DFT results

Tricarbonyl(trimethylenemethane)ruthenium adsorbed on Si(110), with one H on each top Si atom (1.25 nm² cell) was studied in r2SCAN+rVV10 (remark: not checked against measurements), where its non-dissociative adsorption energy (negative if bound) equals -0.37 eV. Within ωB97M-V//r2SCAN+rVV10, HfCl4 adsorbed on a full inhibitor layer of octylphosphonic acid (bound by OctPO3H2 + NH2* → PC8H18O3* + NH3; 4.3 per nm²), less one molecule per cell, on amorphous Si3N4 with 4.3 NH2 and 4.3 NH per nm² (1.16 nm² cell) (remark: not checked against measurements; one patch of a glass that a learned potential made; the reference layer relaxed to a lower form; the slab has a lower form) is found to have a non-dissociative adsorption energy (negative if bound) of -0.42 eV. MoCl5 adsorbed on a full inhibitor layer of (dimethylamino)trimethylsilane (bound by SiMe3(NMe2) + H* → SiC3H9* + C2H7N; 2.8 per nm²) on hydroxylated wurtzite ZnO(0001) (5.6 bridging OH/nm²) (supercell area of 1.44 nm²) was studied in r2SCAN+rVV10 (remark: not checked against measurements; the polar slab has an unscreened field), where its non-dissociative adsorption energy (negative if bound) equals -0.48 eV. Tetrakis(dimethylamido)hafnium adsorbed on a full inhibitor layer of HCOOH (bound by HCOOH + OH* → CHO2* + H2O; 6.7 per nm²) on a-HfO<sub>2</sub> with a surface OH coverage of 6.7 per nm² (supercell area of 1.19 nm²) was studied in HSE06-D3(BJ)//r2SCAN+rVV10 (remark: not checked against measurements; one patch of a glass that a learned potential made), where its non-dissociative adsorption energy (negative if bound) equals -1.24 eV. Within rev-vdW-DF2//r2SCAN+rVV10, H2 adsorbed on hydroxylated monoclinic ZrO2(-111), with 4.5 bridging OH per nm², carrying the product of O-H* + RuCpEt(CO)2 → O-RuEt(CO)2* + CpH (supercell area of 1.33 nm²) (remark: not checked against measurements; the reference surface relaxed to a lower form) is found to have a non-dissociative adsorption energy (negative if bound) of -0.08 eV. Within r2SCAN+rVV10, (2,4-dimethylpentadienyl)(ethylcyclopentadienyl)ruthenium adsorbed on a full inhibitor layer of aniline (bound by aniline → C6H6N* + ½ H2; 5.4 per nm²) on clean Cu(111) surface (supercell area of 1.48 nm²) (remark: not checked against measurements) is found to have a non-dissociative adsorption energy (negative if bound) of -0.52 eV. Within optB88-vdW//r2SCAN+rVV10, tricarbonyl(trimethylenemethane)ruthenium adsorbed on a full inhibitor layer of butanoic acid (bound by nPrCOOH → C4H7O2* + ½ H2; 6.3 per nm²) on clean Ru(0001) surface (supercell area of 1.57 nm²) (remark: not checked against measurements) is found to have a non-dissociative adsorption energy (negative if bound) of -0.46 eV. Tricarbonyl(trimethylenemethane)ruthenium adsorbed on a full inhibitor layer of butylphosphonic acid (bound by BuPO3H2 + OH* → PC4H10O3* + H2O; 3.8 per nm²), less one molecule per cell, on disordered RuO2 layer on Ru(0001), with 3.8 OH per nm² (a model of ruthenium's native oxide) (1.57 nm² cell) was studied in rev-vdW-DF2//r2SCAN+rVV10 (remark: not checked against measurements; its electronic state is in doubt; one patch of a glass that a learned potential made; the reference layer relaxed to a lower form), where its non-dissociative adsorption energy (negative if bound) equals -0.51 eV.